Simulation summary

1. rhombohedral CsPtF6 (11-20) (space group R-3m), 12.0 Å film: r2SCAN mean distance to the closest neighbouring atom 2.043 Å, vertical distance between the film's topmost and bottommost nuclei 10.62 Å, minimum interatomic distance 1.888 Å
2. Fe2Pt4Pd3 (space group C2/m), (100) surface, 8.2 Å film: EV93 net magnetic moment μ 0.97 μB/atom
3. orthorhombic Ca2Ag4SnGe3 (space group Amm2): r2SCAN volumetric mass density 6.574 g/cm^3, mean distance to the closest neighbouring atom 2.715 Å, lattice parameter a 6.244 Å, cell parameter along the b axis 6.170 Å, unit cell dimension c 11.12 Å, average distance d_avg from Ge to the 5 nearest atoms 2.613 Å
4. Mg3La4Co2 (space group P2/m): PBEsol minimum optical phonon frequency ω_min at the Γ point (imaginary modes negative) 49.95 cm⁻¹
5. trigonal NbCrP (space group P31m), As_P (next to 6 Cr and 3 Nb), 1 in 9: r2SCAN lattice parameter a 6.432 Å, unit cell dimension c 3.373 Å, average distance from the impurity site to the 9 nearest atoms 2.510 Å, ΔV_atom/V_atom 1.199 %
6. YHfGe (space group P4/nmm), Zr substituting for Hf, 1 in 8: r2SCAN density of states N(E) averaged over approximately EF ± 0.4 eV 0.690 states/eV per atom
7. rhombohedral SrB2MnO6 (space group R-3): PBEsol highest spin magnetic moment among all atomic sites 2.550 μ_B
8. LaAgAsF, (100) film, about 8 Å thick (on the ordered crystal's own axes): r2SCAN EA 3.65 eV